First-principles data

Hf2SnSb3 [P-4m2], (001) surface / r²SCAN+rVV10 / surface energy: 1.1 J/m2
K2BaMg(PO4)2(01-11) surface [P-3m1] / r2SCAN meta-GGA / surface energy: 0.7 J/m2
Er2GaAl3 [R-3m], (21-31) surface / r2SCAN meta-GGA / surface energy: 1.5 J/m2
Y2MgNi2(210) surface [P4/mbm], no spin / r2SCAN meta-GGA / surface energy: 1.3 J/m2
HoPdSn(201) surface [Pnma] / r2SCAN meta-GGA / surface energy: 1.2 J/m2
Fe3Pt4Al [Pmmm], (010) surface / r2SCAN meta-GGA / surface energy: 2.1 J/m2
Mo3Te4(2-1-13) surface [R-3] / RPBE / surface energy: 0.2 J/m2
Hf24MnSi15 [Imm2], (110) surface / DFT (PBEsol) / surface energy: 2.3 J/m2
Ca3VN3 [Cmcm], (201) surface / r2SCAN meta-GGA / surface energy: 1.2 J/m2
Ti6PtSb [Pm-3], (201) surface / DFT (PBEsol) / surface energy: 2.2 J/m2
CsHg2Bi(011) surface [Pnma] / r2SCAN meta-GGA / surface energy: 0.2 J/m2
silver gallium selenide(001) surface [P-4m2] / r²SCAN+rVV10 / surface energy: 0.5 J/m2
CoCd4In7Sn4As16(001) surface [I-4] / r²SCAN+rVV10 / surface energy: 0.8 J/m2
Lu4HfN5 [I4/mmm], (110) surface / r2SCAN meta-GGA / surface energy: 1.4 J/m2
W11Al4(210) surface [P42/mnm] / r2SCAN meta-GGA / surface energy: 3.0 J/m2
Sc2ON(10-17) surface [R-3m] / r²SCAN+rVV10 / surface energy: 1.8 J/m2